DFT results

Calculations on Ga1 N5 Sr6 in P63/mcm, no. 193 with HSE06 with spin–orbit coupling yield an undoped electrical conductivity over relaxation time along the a axis at 600 K of 8.4e-05 ×10¹⁸ per Ω m s and an undoped electrical conductivity over relaxation time along the c axis at 600 K of 9.8e-05 ×10¹⁸ per Ω m s.

Calculations on SrVAsO6 in P-31c with r2SCAN with spin–orbit coupling (remark: The holes are so heavy that they may hop rather than move in bands, which the calculation assumes) yield an undoped electrical conductivity over relaxation time along the a axis at 900 K of 0.00012 ×10¹⁸ per Ω m s.

With r2SCAN with spin–orbit coupling, we obtain for C11H9CuIN3O in P-1 (remark: The undoped crystal's own electrons and holes change the coefficient by 10 μV/K or more up to 10¹⁹ per cm³ at 900 K, and the second set's often at heavier doping and lower temperature too. Those values, of which some even have their sign reversed, hang on the gap, and on giving electrons and holes the same relaxation time. r2SCAN usually makes a gap too narrow. HSE06 gives these bands a gap of 2.62 eV; The holes are so heavy that they may hop rather than move in bands, which the calculation assumes) an intrinsic conductivity per unit relaxation time (σ/τ) at T = 600 K of 1.8e-05 ×10¹⁸ per Ω m s.

Calculations on Ge1 S1 Se1 in P21/c, no. 14 with r2SCAN with spin–orbit coupling yield an intrinsic conductivity per unit relaxation time (σ/τ) at T = 900 K of 5.3e-05 ×10¹⁸ per Ω m s.

With HSE06 with spin–orbit coupling, we obtain for löllingite (FeAs2) an undoped electrical conductivity over relaxation time along the a axis at 600 K of 3.2e-05 ×10¹⁸ per Ω m s, an intrinsic σ/τ along b at 600 K of 3.8e-05 ×10¹⁸ per Ω m s, an undoped electrical conductivity over relaxation time along the c axis at 600 K of 3.9e-05 ×10¹⁸ per Ω m s and an undoped electrical conductivity over relaxation time along the c axis at 900 K of 0.0054 ×10¹⁸ per Ω m s.

With r2SCAN with spin–orbit coupling, we obtain for Ca1 Cu1 Se1 Te2 Y1 in Cmcm, no. 63 (remark: The undoped crystal's own electrons and holes change the coefficient by 10 μV/K or more up to 10¹⁹ per cm³ at 900 K, and the second set's often at heavier doping and lower temperature too. Those values hang on the gap, and on giving electrons and holes the same relaxation time. r2SCAN usually makes a gap too narrow. HSE06 gives these bands a gap of 1.01 eV) an intrinsic conductivity per unit relaxation time (σ/τ) at room temperature of 2e-06 ×10¹⁸ per Ω m s.

Calculations on Ge7Si25 in P1 with r2SCAN with spin–orbit coupling (remark: The undoped crystal's own electrons and holes change the coefficient by 10 μV/K or more up to 10¹⁸ per cm³ at 600 K and up to 10¹⁹ at 900 K, and the second set's often at heavier doping and lower temperature too. Those values hang on the gap, and on giving electrons and holes the same relaxation time. r2SCAN usually makes a gap too narrow. HSE06 gives these bands a gap of 1.03 eV) yield a σ/τ (no doping, third principal direction, T = 300 K) of 3.7e-06 ×10¹⁸ per Ω m s and a σ/τ (no doping, third principal direction, T = 900 K) of 0.18 ×10¹⁸ per Ω m s.

Calculations on Al1 Ga2 Sb3 in I-4m2, no. 119 with r2SCAN with spin–orbit coupling (remark: The undoped crystal's own electrons and holes change the coefficient by 10 μV/K or more up to 10¹⁹ per cm³ at 900 K, and the second set's often at heavier doping and lower temperature too. Those values hang on the gap, and on giving electrons and holes the same relaxation time. r2SCAN usually makes a gap too narrow. HSE06 gives these bands a gap of 0.96 eV) yield an intrinsic conductivity per unit relaxation time (σ/τ) at room temperature of 3.6e-06 ×10¹⁸ per Ω m s.